Computed values

| crystal | space group | theory | remark | calculated band gap [eV] |
|---|---|---|---|---|
| monoclinic Cu2 Mn1 Na2 S4 | C2/m | DFT-r2SCAN | - | 0.00 |
| monoclinic Hf2 Na3 Pa1 S6 | C2/m | DFT-HSE06 | - | 0.00 |
| orthorhombic Ba3 P2 Pd2 | Immm | DFT-HSE06 | - | 0.00 |
| monoclinic Ba1 K2 O12 S12 | P2/c | DFT-r2SCAN | - | 3.08 |
| monoclinic Ba5 Br5 Rh1 | C2/m | DFT-HSE06 | - | 0.45 |
| beta-Cu2P2O7 | C2/m | DFT-HSE06 | - | 4.25 |
| triclinic Ga1 In1 S2 Te2 Zn1 | P1 | DFT-HSE06 | - | 2.11 |
| BaLa2MnSe5 | I4/mcm | DFT-HSE06 | - | 1.66 |
| CaBi2PuO8 | Cmmm | DFT-HSE06 | - | 0.00 |
| trigonal F6 Ga1 Pb1 Tl1 | P312 | DFT-HSE06 | - | 5.46 |
| trigonal Br1 Gd2 H2 I3 | P3m1 | r2SCAN+rVV10 | - | 2.71 |
| cubic Ga2 Mn1 O4 | Fd-3m | DFT-HSE06 | - | 3.20 |
| hexagonal Ir1 Ru1 | P-6m2 | DFT-r2SCAN | - | 0.00 |
| hexagonal Ca1 Pd6 Sn1 | P-6m2 | DFT-r2SCAN | - | 0.00 |
| orthorhombic Br4 Ga1 Na3 | Cmmm | DFT-HSE06 | - | 3.96 |
| NiCN2 | P63/mmc | DFT-HSE06 | - | 3.32 |
| Sr2AgAu4Ge3 | P-4m2 | DFT-r2SCAN | - | 0.00 |
| L12 Pt3Zn | Pm-3m | DFT-r2SCAN | - | 0.00 |
| orthorhombic Au1 Ir1 Zn2 | Cmmm | DFT-r2SCAN | - | 0.00 |
| triclinic Br1 Mo1 Te4 | P-1 | DFT-HSE06 | - | 1.32 |
| triclinic Bi1 H2 O6 Re1 | P1 | DFT-HSE06 | - | 3.45 |
| orthorhombic Au1 Cu1 La2 | Pmc21 | DFT-r2SCAN | - | 0.00 |
| monoclinic Ba3 Cu1 O9 Ta2 | C2/m | DFT-HSE06 | - | 3.63 |
| monoclinic Mo1 O4 Tm1 | C2/c | DFT-HSE06 | 4f levels left out | 1.49 |